r2SCAN with HSE06 band edges gives an Os/BeTe(110) stack (remark: this method failed a lab check: a barrier's change between two contacts on one III–V crystal; this method failed a lab check: a barrier's change between two nitrides or other such compounds on Si or Ge) a Φ$_{Bn}$ of 1.46 eV and a Φ$_{Bp}$ of 0.949 eV.
r2SCAN with HSE06 band edges gives a CaSi/Ge(110) stack a Φ$_{Bn}$ of 0.578 eV and a Φ$_{Bp}$ of 0.0750 eV.
r2SCAN+rVV10 predicts that cubic TiN(100)/cubic ZrOS(100) (remark: this method failed a lab check: work of separation) has a work per unit area to separate the interface into two free surfaces of 1.81 J/m2.
r2SCAN+rVV10 with HSE06 band edges predicts that cubic BaF$_{2}$(110) on α-SrTa$_{2}$O$_{6}$(001) has a VBO (BaF$_{2}$ − SrTa$_{2}$O$_{6}$) of -2.17 eV and a CBO (BaF$_{2}$ − SrTa$_{2}$O$_{6}$) of 1.86 eV.
r2SCAN+rVV10 with HSE06 band edges predicts that R-3c FeBO3(0001) on P21 Te2O5(100) has a VBO (FeBO$_{3}$ − Te$_{2}$O$_{5}$) of 0.380 eV and a CBO (FeBO$_{3}$ − Te$_{2}$O$_{5}$) of 0.778 eV.
r2SCAN+rVV10 with HSE06 band edges gives Fm-3m SrSe(100) on Fm-3m PbSe(100), fit 2 a VBO (SrSe − PbSe) of -0.782 eV and a CBO (SrSe − PbSe) of 1.85 eV.
r2SCAN+rVV10 gives Fm-3m SnTe(110) on Cmce BaSiN2(010) a work per unit area to separate the interface into two free surfaces of 0.504 J/m2, a shortest interatomic distance across the interface of 3.63 angstrom and a dipole-induced potential shift at the interface of 2.13 eV.
r2SCAN with HSE06 band edges predicts that an Y$_{3}$Si$_{5}$/CdSe(000$\bar{1}$) stack (remark: this method failed a lab check: a barrier's change between two contacts on one III–V crystal; this method failed a lab check: a barrier's change between two nitrides or other such compounds on Si or Ge) has a Φ$_{Bn}$ of -0.459 eV and a Φ$_{Bp}$ of 1.87 eV.
r2SCAN+rVV10 with HSE06 band edges gives monoclinic Bi$_{2}$O$_{3}$(10$\bar{1}$) on cubic SrTiO$_{3}$(100) a VBO (Bi$_{2}$O$_{3}$ − SrTiO$_{3}$) of 0.619 eV and a CBO (Bi$_{2}$O$_{3}$ − SrTiO$_{3}$) of 0.344 eV.
r2SCAN+rVV10 with HSE06 band edges gives a vertical Bi$_{2}$Te$_{3}$/antimonene heterostructure of monolayers (remark: unreliable, as it has next to no gap; this method failed a lab check: barrier for holes) a VBO (antimonene − Bi$_{2}$Te$_{3}$) of 0.696 eV.
r2SCAN predicts that In$_{3}$Zr$_{4}$SnTe$_{4}$ (space group P$\bar{4}$2m) has a cell volume per atom of 24 Å³/atom.
r2SCAN+rVV10 predicts that tetragonal WSi$_{2}$(001)/cubic BAs(100) has a shortest interatomic distance across the interface of 2.15 angstrom.
r2SCAN+rVV10 with HSE06 band edges predicts that cubic ZnS(100) on rhombohedral CdCN$_{2}$(01$\bar{1}$2) has a VBO (ZnS − CdCN$_{2}$) of 0.265 eV and a CBO (ZnS − CdCN$_{2}$) of 0.0715 eV.
r2SCAN+rVV10 predicts that hexagonal WN(0001)/β-BiF$_{3}$(100) (remark: this method failed a lab check: work of separation) has a work per unit area to separate the interface into two free surfaces of 2.20 J/m2.
r2SCAN with HSE06's edges predicts that KLaO$_{2}$ (space group R$\bar{3}$m) (partner: Al(111)) has a Schottky barrier for electron injection from aluminum (111) calculated using r2SCAN with HSE06 band-edge positions of 4.31 eV and a r2SCAN hole SBH in contact with Al(111) using band edges from HSE06 of 0.93 eV.
r2SCAN+rVV10 with HSE06 band edges gives a vertical ZrSSe/WSi$_{2}$N$_{4}$ heterostructure of monolayers a CBO (ZrSSe − WSi$_{2}$N$_{4}$) of -2.00 eV.
r2SCAN+rVV10 gives tetragonal ZnF$_{2}$(100)/cubic HgF$_{2}$(110) a work per unit area to separate the interface into two free surfaces of 0.667 J/m2, a shortest interatomic distance across the interface of 2.01 angstrom and a dipole-induced potential shift at the interface of 1.72 eV.
r2SCAN+rVV10 predicts that monoclinic CuAl(001)/cubic CuI(110) (remark: this method failed a lab check: work of separation) has a work per unit area to separate the interface into two free surfaces of 1.23 J/m2.
r2SCAN+rVV10 with HSE06 band edges predicts that the cubic AuZn(100)/hexagonal ZnO(10$\bar{1}$0) contact (remark: this method failed a lab check: a barrier's change between two metals on one substrate) has a Φ$_{Bn}$ of 0.107 eV and a Φ$_{Bp}$ of 2.41 eV.
r2SCAN+rVV10 with HSE06 band edges gives P63mc InN(10-10) on Pnma CaSnO3(010) a VBO (InN − CaSnO$_{3}$) of 1.90 eV and a CBO (InN − CaSnO$_{3}$) of -1.63 eV.
r2SCAN+rVV10 gives Fe(110) in contact with MgO(001) an interface spacing of 2.49 angstrom.
r2SCAN+rVV10 with HSE06 band edges predicts that cubic AgCl(110) on tetragonal PbTiO$_{3}$(100) has a VBO (AgCl − PbTiO$_{3}$) of -0.0299 eV and a CBO (AgCl − PbTiO$_{3}$) of -0.528 eV.
r2SCAN+rVV10 with HSE06 band edges gives trigonal MgCl$_{2}$(0001) on cubic GaAs(110) a VBO (MgCl$_{2}$ − GaAs) of -3.83 eV and a CBO (MgCl$_{2}$ − GaAs) of 1.87 eV.
r2SCAN+rVV10 with HSE06 band edges gives the face-centered cubic Pd(111)/InSe(0001) (P6$_{3}$/mmc) contact (remark: this method failed a lab check: a barrier's change between two metals on one substrate) a Φ$_{Bn}$ of 0.178 eV and a Φ$_{Bp}$ of 0.944 eV.